Computed values

gallium zinc oxide (amorphous, 1 Ga per 2 Zn), Zn atom (neighbours O at 1.92, 1.95 and 2.06 Å; H at 1.59 Å; nearest metal Zn at 2.82 Å; 1.59 Å from the defect) at interstitial H (charge -1; as H on metal; nearest metals Zn at 1.6 Å, Zn at 1.7 Å, Ga at 2.5 Å, Zn at 2.9 Å and Zn at 2.9 Å)
functional: HSE06 on r2SCAN geometries
remark: such values missed their lab check; a learned potential made the glass; usually not the lowest form at this charge; includes a lasting rearrangement of the glass
C_Q(⁶⁷Zn): -22.4 MHz
asymmetry η$_Q$ of the quadrupole coupling tensor: 0.46

gallium zinc oxide (amorphous, 1 Ga per 5 Zn), Zn atom (bonded to 5 O; 2.63 Å from the defect) at interstitial H (charge -1; as a hydroxyl; nearest metals Zn at 2.4 Å, Zn at 2.5 Å, Zn at 2.6 Å, Zn at 2.6 Å and Zn at 2.8 Å)
functional: LAK on r2SCAN geometries
remark: such values missed their lab check; a learned potential made the glass; it may ionize in a larger cell; metals trap two of the electrons, and in HSE06 such forms are almost never as stable as charge +1; includes a lasting rearrangement of the glass
C_Q(⁶⁷Zn): 13.9 MHz